With r2SCAN+rVV10, we obtain for NaPbI<sub>3</sub> (sodium lead iodide) (R3c, #161) a ΔE<sub>f</sub> of -1.00 eV/atom.
Calculations on C15 LaRu2 (Fd-3m) with r²SCAN yield a ΔE<sub>f</sub> of -0.10 eV/atom.
With r2SCAN+U, we obtain for Ba<sub>2</sub>NiTcO<sub>6</sub> (barium nickel technetium oxide) (R-3m, #166) a ΔE<sub>f</sub> of -2.29 eV/atom.
With r²SCAN, we obtain for MoAlB<sub>4</sub> (molybdenum aluminum boride) (Immm, #71) a ΔE<sub>f</sub> of -0.21 eV/atom.
Calculations on monoclinic GaPSe2S2 (C2) with r2SCAN+rVV10 yield a ΔE<sub>f</sub> of -0.43 eV/atom.
Calculations on Hf5TiRh4 (P4/mmm) with r²SCAN yield a ΔE<sub>f</sub> of -0.73 eV/atom.
With r²SCAN, we obtain for CrMnFe2 (P4mm) a ΔE<sub>f</sub> of 0.08 eV/atom.
With r²SCAN, we obtain for La<sub>3</sub>Sc<sub>2</sub>S<sub>7</sub> (lanthanum scandium sulfide) (Cm, #8) a ΔE<sub>f</sub> of -2.39 eV/atom.
Calculations on MgSnTeO6 (P-31c) with r²SCAN yield a ΔE<sub>f</sub> of -1.77 eV/atom.
Calculations on Rb2KV2F7 (I4/mmm) with r2SCAN+U yield a ΔE<sub>f</sub> of -3.05 eV/atom.
With r²SCAN, we obtain for BrRe<sub>3</sub>Se<sub>4</sub> (P2<sub>1</sub>/c, #14) a ΔE<sub>f</sub> of -0.54 eV/atom.
With r²SCAN, we obtain for intermetallic Ag<sub>3</sub>Au<sub>6</sub>Ga (P2<sub>1</sub>/m, #11) a ΔE<sub>f</sub> of -0.07 eV/atom.